Calculations on beta-quartz silicon(IV) oxide (under an applied pressure of 9 GPa) with non-SCC DFTB (tight binding) yield an enthalpy relative to the P3121 phase of 93.70 meV per atom.

With DFT (LDA), we obtain for elemental selenium (Se) (space group Pmc2_1) (under an applied pressure of 1.5 GPa) (remark: doubtful: it includes the strain energy of another functional's geometry) an enthalpy relative to the P3121 phase of 63.20 meV per atom.